{"formula": "C14H14O2S2", "sg": "C2/c", "xc": "r2SCAN+rVV10", "theoretical minimum direct band gap [eV]": 3.24}
{"formula": "Ca-Y-Sn compound CaY2Sn9", "sg": "P4/mmm", "case": "Mössbauer hyperfine parameters of 119Sn", "xc": "DFT-r2SCAN", "⟨δ⟩ relative to CaSnO3 or SnO2 [mm/s]": 2.51}